First-principles data

| Crystal | Symmetry | Case | lab value | Theory | Remark | m_e* [mₑ] |
|---|---|---|---|---|---|---|
| RbAlBiH | R3m | - | - | HSE12s | - | 0.09 |
| Kr | No. 225 | +1% biaxial strain parallel to (111) | unstrained Kr (solid, Fm-3m): electron mass = 0.5 m_e (from Wannier series of methyl iodide impurity, impurity absorption spectra) | DFT (LDA) | - | 0.51 |
| OsO4 | I-42m | at 2 GPa | - | rSCAN | - | 1.78 |
| CaAs₂O₄ | No. 139 | - | - | DFT-PBEsol | - | 0.24 |
| PbCd₂SeTe₂ | No. 8 | - | - | OFR2 | - | 0.35 |
| bcc Ar | - | - | Ar (solid, Fm-3m): electron mass = 0.45 m_e (from Wannier series of methyl iodide impurity, impurity absorption spectra) | rVV10 | - | 0.54 |
| Cu₃VS₃Te | No. 160 | - | - | DFT (LDA) | - | 1.47 |
| AlSiSbN₄ | No. 146 | - | - | DFT-HSE06 | - | 0.40 |
| RbAlS₂ | No. 40 | - | - | DFT-PBEsol | - | 0.36 |
| La₂SiO₅ | No. 15 | -3% biaxial strain parallel to (001) | - | HSE12s | - | 0.71 |
| Li₄CdN₂ | No. 12 | +2.4% biaxial strain parallel to (0001) | - | DFT (LDA) | doubtful | 0.63 |
| H₂Ca₂O₃ | No. 164 | uniaxial [11-20] strain of +1.6% | - | DFT (LDA) | - | 0.49 |